Computed values

formula	space group	method	remark	harmonic free energy of formation at 200 °C (from solid Nb and N2 gas at 1 bar) [eV/atom]	harmonic free energy of formation at 300 °C (from solid Nb and N2 gas at 1 bar) [eV/atom]	harmonic free energy of formation at 400 °C (from solid Nb and N2 gas at 1 bar) [eV/atom]
delta′-NbN	P63/mmc	RPBE//rev-vdW-DF2	not checked against measurements	-0.681	-0.629	-0.578